DFT results

crystal & space group & system & functional & remark & result \\
\hline
Bi2Te2S & - & sheet, +4% biaxial strain in its plane & PBE0@PBE & - & electron affinity 4.76 eV \\
antiperovskite La$_3$InN & Pm$\bar{3}$m, no. 221 & at 1 GPa & PET-MAD-S 1.6 (machine-learned potential) & without LO-TO splitting & highest zone-center phonon 243 cm⁻¹ \\
Cd2 Mg1 Te3 & I$\bar{4}$m2, no. 119 & - & DFT (PBEsol) & - & elastic Debye temperature 165.2 K \\
trigonal Te & P3$_1$21, no. 152 & - & PET-OMat-S+D3(BJ) (machine-learned potential) & - & lowest optical phonon at the zone centre (negative if imaginary) 81.29 cm⁻¹ \\
W2MoGe3Si3 & Cm & - & DFT (PBE) & - & lattice constant a 12.33 Å; lattice constant b 4.648 Å; lattice constant c 4.653 Å; density 9.720 g/cm³; mean distance to the nearest neighbour 2.624 Å; β of the conventional cell 101.0 ° \\
Cr1 Mo2 O8 Rb1 & P$\bar{3}$, no. 147 & - & PBE+U & - & largest spin moment on one atom 2.880 μB \\
Au1 Cl1 I1 Na1 & Pmm2, no. 25 & - & PBE+D3(BJ) & - & volume 26.7 Å³ per atom \\
YLuO3 & R32 & - & DFT (PBE) & - & volume 14.4 Å³ per atom \\